Ta3Pd2 (I4/mmm) by EAM (force field) -> bulk modulus 171 GPa
tetragonal HfTiNbN₃ (I4mm, #107) by MACE-MPA-0 (machine-learned potential) -> bulk modulus 269 GPa
rhombohedral Ga₃Al₂As₂Sb₃ (R3m, #160) by SevenNet-0 (machine-learned potential) -> bulk modulus 49 GPa
trigonal InGa₂Al₃P₆ (P3m1, #156) by GGA-PBEsol -> bulk modulus 82 GPa